First-principles data

monoclinic Cd10SeSTe8 (space group Pm, no. 6)
functional: GGA-PBE
remark: doubtful: it includes the strain energy of another functional's geometry
energy of mixing from Cd5STe4 and Cd5SeTe4 in the R3m structure: -0.383 meV/atom